1. (101)-oriented alpha-cristobalite SiO₂ with 4.9 Q3 Si-OH surface sites per nm², band of the C-H stretch of CH bonded to two C and O (3 modes per cell) at the reacting site after the step O-H* + Hf(OiPr)4 → O-Hf(OiPr)3* + iPrOH, 1.6 nm² supercell: GGA-PBEsol (remark: not checked against measurements; another conformer than in r2SCAN+rVV10; the product may have lower forms; rough, from few k-points) I_IR per cell (in-plane, x + y) 150 km/mol